Simulation summary

Ca(OH)2/GaSe van der Waals heterostructure; HSE06 with r2SCAN's spin-orbit shift; calculated Eg(GaSe) 2.98 eV; calculated Eg(Ca(OH)2) 5.13 eV
HfNI/SnS van der Waals heterostructure; HSE06 with r2SCAN's spin-orbit shift; calculated Eg(SnS) 2.13 eV; calculated Eg(HfNI) 1.37 eV
PtTeSe/PtTeS van der Waals heterostructure; HSE06 with r2SCAN's spin-orbit shift; calculated Eg(PtTeS) 1.23 eV; calculated Eg(PtTeSe) 1.13 eV
ZrS2 on Mo0.75W0.25Se2; HSE06 with r2SCAN's spin-orbit shift; calculated Eg(Mo0.75W0.25Se2) 1.78 eV; calculated Eg(ZrS2) 1.98 eV
MoTe2/PtSe2 van der Waals heterostructure; HSE06 with r2SCAN's spin-orbit shift; calculated Eg(PtSe2) 1.74 eV; calculated Eg(MoTe2) 1.37 eV
BN/Mo0.25W0.75S2 van der Waals heterostructure; HSE06 with r2SCAN's spin-orbit shift; calculated Eg(Mo0.25W0.75S2) 2.05 eV; calculated Eg(BN) 5.65 eV
WSe2 on ZrNCl; HSE06 with r2SCAN's spin-orbit shift; calculated Eg(ZrNCl) 2.88 eV; calculated Eg(WSe2) 1.72 eV
MgAl2S4 on PdSe2; HSE06 with r2SCAN's spin-orbit shift; calculated Eg(PdSe2) 2.25 eV; calculated Eg(MgAl2S4) 3.02 eV
PtTe2/MoS2 van der Waals heterostructure; HSE06 with r2SCAN's spin-orbit shift; calculated Eg(MoS2) 2.07 eV; calculated Eg(PtTe2) 0.646 eV
ZrS2 on WSSe; HSE06 with r2SCAN's spin-orbit shift; calculated Eg(WSSe) 1.90 eV; calculated Eg(ZrS2) 1.98 eV
MgCl2/antimonene van der Waals heterostructure; HSE06 with r2SCAN's spin-orbit shift; calculated Eg(antimonene) 1.47 eV; calculated Eg(MgCl2) 7.44 eV
PtSSe/MgAl2Se4 van der Waals heterostructure; HSE06 with r2SCAN's spin-orbit shift; calculated Eg(MgAl2Se4) 2.10 eV; calculated Eg(PtSSe) 2.11 eV
CdCl2/HfS2 van der Waals heterostructure; HSE06 with r2SCAN's spin-orbit shift; calculated Eg(HfS2) 2.01 eV; calculated Eg(CdCl2) 5.39 eV
MoSeTe/PtSSe van der Waals heterostructure; HSE06 with r2SCAN's spin-orbit shift; calculated Eg(PtSSe) 2.11 eV; calculated Eg(MoSeTe) 1.59 eV
HfSSe/MoSeS van der Waals heterostructure; HSE06 with r2SCAN's spin-orbit shift; calculated Eg(MoSeS) 1.94 eV; calculated Eg(HfSSe) 1.41 eV
ZrNCl on CdI2; HSE06 with r2SCAN's spin-orbit shift; calculated Eg(CdI2) 3.12 eV; calculated Eg(ZrNCl) 2.88 eV
InOBr/MgAl2Se4 van der Waals heterostructure; HSE06 with r2SCAN's spin-orbit shift; calculated Eg(MgAl2Se4) 2.10 eV; calculated Eg(InOBr) 3.65 eV
PbO/InSe van der Waals heterostructure; HSE06 with r2SCAN's spin-orbit shift; calculated Eg(InSe) 2.39 eV; calculated Eg(PbO) 3.56 eV
MoSe2/MoS2 van der Waals heterostructure; HSE06 with r2SCAN's spin-orbit shift; calculated Eg(MoS2) 2.07 eV; calculated Eg(MoSe2) 1.79 eV
SnS on Bi2Se3; HSE06 with r2SCAN's spin-orbit shift (remark: unreliable, as it has next to no gap); calculated Eg(Bi2Se3) 0.915 eV; calculated Eg(SnS) 2.13 eV
BiTeI on GaSe; HSE06 with r2SCAN's spin-orbit shift; calculated Eg(GaSe) 2.98 eV; calculated Eg(BiTeI) 1.17 eV
Mo0.25W0.75Te2 on WTe2; HSE06 with r2SCAN's spin-orbit shift; calculated Eg(WTe2) 1.14 eV; calculated Eg(Mo0.25W0.75Te2) 1.22 eV
HfSe3 on ZrSSe; HSE06 with r2SCAN's spin-orbit shift; calculated Eg(ZrSSe) 1.38 eV; calculated Eg(HfSe3) 1.05 eV
HfSe2/WSe2 van der Waals heterostructure; HSE06 with r2SCAN's spin-orbit shift; calculated Eg(WSe2) 1.72 eV; calculated Eg(HfSe2) 1.13 eV
PtSeS/Mo0.75W0.25Te2 van der Waals heterostructure; HSE06 with r2SCAN's spin-orbit shift; calculated Eg(Mo0.75W0.25Te2) 1.33 eV; calculated Eg(PtSeS) 2.11 eV
ZnPS3/MoSeTe van der Waals heterostructure; HSE06 with r2SCAN's spin-orbit shift; calculated Eg(MoSeTe) 1.59 eV; calculated Eg(ZnPS3) 3.43 eV
antimonene on In2Se3-tet; HSE06 with r2SCAN's spin-orbit shift; calculated Eg(In2Se3-tet) 1.50 eV; calculated Eg(antimonene) 1.47 eV
PtSeS on ZrSeS; HSE06 with r2SCAN's spin-orbit shift; calculated Eg(ZrSeS) 1.38 eV; calculated Eg(PtSeS) 2.11 eV
Bi2Te2Se/InSe van der Waals heterostructure; HSE06 with r2SCAN's spin-orbit shift; calculated Eg(InSe) 2.39 eV
PtSTe/PtSe2 van der Waals heterostructure; HSE06 with r2SCAN's spin-orbit shift; calculated Eg(PtSe2) 1.74 eV; calculated Eg(PtSTe) 1.23 eV
MoSeS on MoTe2; HSE06 with r2SCAN's spin-orbit shift; calculated Eg(MoTe2) 1.37 eV; calculated Eg(MoSeS) 1.94 eV
BiClTe/BiOI van der Waals heterostructure; HSE06 with r2SCAN's spin-orbit shift; calculated Eg(BiOI) 2.01 eV; calculated Eg(BiClTe) 1.54 eV